monoclinic Ge2P2S6 [No. 7], S-site F, 2a site at x = 0.48, y = 0.45, z = 0.28, growth conditions giving the lowest defect formation energy | r2SCAN+rVV10 with HSE06 band edges (remark: further charges may be stable) | formation energy with Fermi level in mid gap 1.01 eV